Simulation summary

isolated neutral Fe–Mo diatomic system, lowest-energy electronic solution found, vs. two non-interacting atoms by scalar-relativistic Hartree-Fock (remark: not checked against measurements) → pair potential V(r) at r = 0.6 Å 986.8 eV, pair potential V(r) at r = 0.7 Å 533.8 eV, pair potential V(r) at r = 0.8 Å 296.9 eV, pair potential V(r) at r = 0.9 Å 172.9 eV, pair potential V(r) at r = 1 Å 104.8 eV, pair potential V(r) at r = 1.1 Å 65.42 eV